Computed values

free pair of neutral ruthenium and tin atoms, lowest electronic state found, head-on collision, by centre-of-mass energy by scalar-relativistic PBE0 (remark: not checked against measurements) → distance of closest approach (at 1000 eV) 0.705 Å, distance of closest approach (at 3000 eV) 0.508 Å